First-principles data

monoclinic AlSbTe (C2/m) / r2SCANh / cell volume per atom: 35.8 Å³/atom
rhombohedral ordered Cs0.5K0.5H (R-3m), start: HSE06 / GW (G0W0@HSE06) / calculated band gap Eg: 5.30 eV
monoclinic Be2PO4F (C2/c) / r2SCAN / formation energy from the elements: -2.86 eV/atom
rhombohedral Pb3Ag2Se4 (R-3m) / r2SCAN+rVV10 / net magnetic moment μ: 0.00 μB/atom
PbBiF6 (Fm-3m) / r2SCAN / formation energy from the elements: -2.33 eV/atom
Cu3TeS3Br (R3m) / HSE06 / calculated band gap Eg: 1.95 eV
tetragonal PtNiCo2 (P4_2/mmc) / r2SCAN / energy above the lowest-energy combination of other phases: 9 meV atom⁻¹ / N(EF): 0.70 per eV per atom
Sc2MnFeSi2 (Pmc21), transition: Néel / r2SCAN linear response, Monte Carlo / Néel temperature from linear-response theory: 444 K
Na4FeO4 (C2/c) / r2SCAN+U / net magnetic moment μ: 0.44 μB/atom
Li3CuS2 (P-4m2) / r2SCAN / cell volume per atom: 14.7 Å³/atom
orthorhombic CrIn2Br4 (Cmce) / r2SCAN+rVV10 / net magnetic moment μ: 0.57 μB/atom
Ag3VO4 (C2/c) / HSE06 / calculated band gap Eg: 2.39 eV
trigonal CrTeCl (P3m1) / r2SCAN+rVV10 / formation energy from the elements: -0.94 eV/atom
cubic Na2KSb (Fm-3m) / a fit to the RPA's screening (on r2SCAN's bands) / range-separation parameter: 1.05 Å⁻¹
SrB2O3F2 (P63cm) / G0W0 with the Bethe-Salpeter equation (from r2SCAN) / calculated optical band gap (G0W0-BSE): 10.00 eV / lowest direct exciton energy (G0W0+BSE): 10.04 eV / calculated electron–hole binding energy counted in the optical gap E_opt: 0.86 eV
tetragonal BiNa2F6 (P4_2/mnm) / r2SCAN / Bi s-orbital contribution to the top of the valence band: 31 %
ScRuZn6 (Fm-3m) / PBE / net magnetic moment μ: 0.15 μB/atom
CsLuZn3Se5 (R3m) / r2SCAN+rVV10 / cell volume per atom: 25.6 Å³/atom
SrCo2C2 (I4/mmm) / r2SCAN / cell volume per atom: 12.2 Å³/atom
trigonal CoAc7N2 (P-3m1) / r2SCAN / net magnetic moment μ: 0.15 μB/atom
cubic perovskite SrSiO3 / r2SCAN / density: 5.55 g/cm3 / energy above the lowest-energy combination of other phases: 278 meV atom⁻¹ / cohesive energy Ec: 5.99 eV/atom [experiment: SrSiO3 (monoclinic, C2/c): density = 3.65 g/cm³]
monoclinic CoNa4O3 (Cc) / PBE / formation energy from the elements: -1.19 eV/atom
BaBeAs2 (P21/m) / PBE / density: 5.28 g/cm3 / energy above the lowest-energy combination of other phases: -5 meV atom⁻¹ / cohesive energy Ec: 3.56 eV/atom / N(EF): 0.01 per eV per atom
hexagonal GaP (P6_422) / HSE06 / calculated band gap Eg: 0.95 eV [experiment: GaP (zincblende, F-43m): band gap = 2.27 eV (300 K)]